{"compound": "baddeleyite (zirconia)", "system": "Hf_Zr-Ti_Zr pair, q = -1, S = 1/2, approximately C1 symmetry", "method": "DD-PBE0 on HSE06 geometries", "summed spin population Σρ(Hf) [electrons]": 0.00, "summed spin population Σρ(O) [electrons]": 0.08, "summed spin population Σρ(Ti) [electrons]": 0.90, "summed spin population Σρ(Zr) [electrons]": 0.03}
{"compound": "glassy Ga2O3", "system": "O atom (neighbours Ga at 1.82 Å (which has 4 O), Ga at 1.83 Å (4 O), Ga at 2.18 Å (5 O); 2.43 Å from the defect) at an O vacancy (charge +2; the missing O was bonded to 3 Ga; nearest metals Ga at 1.9 Å, Ga at 2.1 Å, Ga at 2.4 Å, Ga at 3.5 Å and Ga at 3.5 Å), 1 eV broadening, energies calibrated against the measured ZnO peak", "method": "LAK with a full core hole on r2SCAN geometries", "remark": "not checked against measurements; a learned potential made the glass", "maximum cross-section σ_max of the 1st of 3 O K-edge absorption peaks [Mb]": 1.13, "maximum cross-section σ_max of O K-edge absorption peak 2 of 3 [Mb]": 0.77, "σ_peak (O K-edge XAS, peak 3 of 3) [Mb]": 0.52}